Calculations on the point defect N$_{\mathrm{C}}$ in Si$_{4}$CGe$_{3}$ (Pmm2, orthorhombic) (sublattice concentration 1/4) with r2SCAN+D3(BJ) (remark: doubtful: it includes the strain energy of another functional's geometry) yield a substitutional energy of -1.26 eV.

With PBEsol, we obtain for the point defect Al$_{\mathrm{Ge}}$ (6-fold site) in BaGe$_{7}$P$_{12}$ (R$\bar{3}$, rhombohedral) (sublattice concentration 1/14) (remark: doubtful) a substitutional energy of -0.56 eV.

Calculations on La substituting for Ba in Ba4BiSe2 (I41/amd) (1 in 16) with HSE06 yield a substitutional energy of 0.67 eV.

Calculations on the point defect Sb$_{\mathrm{Si}}$ (9-fold site) in magnesium rhodium silicide MgRh$_{6}$Si$_{4}$ (P$\bar{6}$m2, hexagonal) (sublattice concentration 1/12) with r2SCAN yield a substitutional energy of 1.72 eV.

Calculations on the point defect In$_{\mathrm{Pt}}$ (site 3 of 3) in VPt$_{3}$Se$_{5}$Te$_{3}$ (P3m1, trigonal) (sublattice concentration 1/9) with rVV10 yield a substitutional energy of 0.58 eV.

With optB88-vdW, we obtain for the point defect Hf$_{\mathrm{Zr}}$ in Zr-Cu compound ZrCu$_{5}$ (P6/mmm, hexagonal) (sublattice concentration 1/6) (remark: doubtful: it includes the strain energy of another functional's geometry) a substitutional energy of 0.10 eV.

Calculations on the point defect Zn$_{\mathrm{Au}}$ (site 1 of 3) in Y-Pt-Au compound Y$_{4}$PtAu$_{3}$ (Pmm2, orthorhombic) (sublattice concentration 1/12) with r2SCAN yield a substitutional energy of 1.17 eV.

Calculations on the point defect Ga$_{\mathrm{Zn}}$ (site 1 of 2) in ordered Mg$_{0.25}$Hg$_{0.25}$Zn$_{0.5}$Te (I$\bar{4}$, tetragonal) (sublattice concentration 1/8) with LDA (remark: doubtful: it includes the strain energy of another functional's geometry) yield a substitutional energy of 0.73 eV.

With PET-OMat-S (machine-learned potential), we obtain for the point defect Pb$_{\mathrm{Al}}$ (next to 6 Al and 6 Co) in Co-Al compound Co$_{2}$Al$_{5}$ (P6$_{3}$/mmc, hexagonal) (sublattice concentration 1/20) a substitutional energy of 3.36 eV.

With PBEsol, we obtain for Co substituting for Cu in Y4RuCu2Zn (R-3m) (1 in 8) a substitutional energy of 0.35 eV.

Calculations on the point defect Al$_{\mathrm{Sn}}$ (4-fold site) in Pt-Ag-Sn compound Pt$_{2}$AgSn$_{4}$ (R$\bar{3}$m, rhombohedral) (sublattice concentration 1/16) with rev-vdW-DF2 (remark: doubtful: it includes the strain energy of another functional's geometry) yield a substitutional energy of -0.76 eV.

With PET-OMAD-S (machine-learned potential), we obtain for the point defect Al$_{\mathrm{Pt}}$ (site 1 of 2) in titanium platinum selenide TiPt$_{4}$Se$_{10}$ (P$\bar{3}$m1, trigonal) (sublattice concentration 1/12) (remark: doubtful: it includes the strain energy of another functional's geometry) a substitutional energy of -0.95 eV.

With r2SCAN+SOC, we obtain for the point defect B$_{\mathrm{Si}}$ (site 1 of 5) in ordered Sn$_{0.1875}$Si$_{0.3125}$Ge$_{0.5}$ (P3m1, trigonal) (sublattice concentration 1/15) a substitutional energy of 1.18 eV.

Calculations on the point defect Ga$_{\mathrm{Hg}}$ in silver mercury aluminum selenide AgHg$_{2}$AlSe$_{4}$ (I$\bar{4}$2m, tetragonal) (sublattice concentration 1/8) with PBEsol yield a substitutional energy of -0.20 eV.

Calculations on the point defect As$_{\mathrm{Te}}$ (next to 4 Cd) in Mg$_{3}$Cd$_{3}$Se$_{4}$Te$_{2}$ (P3m1, trigonal) (sublattice concentration 1/8) with HSE06 (remark: doubtful: it includes the strain energy of another functional's geometry) yield a substitutional energy of 1.61 eV.

Calculations on the point defect P$_{\mathrm{O}}$ (2-fold site) in NaInGe$_{2}$O$_{6}$ pyroxene (sublattice concentration 1/24) with r2SCAN yield a substitutional energy of 5.27 eV.

With r2SCAN, we obtain for the point defect Cd$_{\mathrm{Ag}}$ in La-Y-Ag compound LaY$_{4}$Ag (P4/mmm, tetragonal) (sublattice concentration 1/4) a substitutional energy of -0.16 eV.

Calculations on the point defect Cr$_{\mathrm{V}}$ (next to 3 S and 3 Se) in ordered VPtS$_{1.5}$Se$_{2.5}$ (P1, triclinic) (sublattice concentration 1/4) with r2SCAN (remark: doubtful: it includes the strain energy of another functional's geometry) yield a substitutional energy of 0.50 eV.

Calculations on the point defect Rh$_{\mathrm{Nb}}$ (8-fold site) in γ-pentaniobium trisilicide (sublattice concentration 1/20) with PET-OMat-S (machine-learned potential) yield a substitutional energy of 0.05 eV.

With LDA, we obtain for In substituting for Nb in C15 NbCr2 (Fd-3m) (1 in 8) (remark: doubtful: it includes the strain energy of another functional's geometry) a substitutional energy of 0.33 eV.

Calculations on Tl substituting for In in Ba3In2O6 (I4/mmm) (1 in 6) with r2SCAN yield a substitutional energy of 2.62 eV.

Calculations on Sn substituting for As in B3As2Sb (I-4m2) (1 in 10) with MACE-MPA-0 (machine-learned potential) yield a substitutional energy of 1.32 eV.

With LDA, we obtain for the point defect Ge$_{\mathrm{C}}$ in rhombohedral graphite (carbon) (sublattice concentration 1/64) (remark: doubtful: it includes the strain energy of another functional's geometry) a substitutional energy of 5.64 eV.

Calculations on the point defect Si$_{\mathrm{N}}$ (next to 3 Mg, 1 Ti and 2 Zr) in ordered MgZr$_{0.5}$Ti$_{0.5}$N$_{2}$ (P2/m, monoclinic) (sublattice concentration 1/16) with HSE06 yield a substitutional energy of 7.37 eV.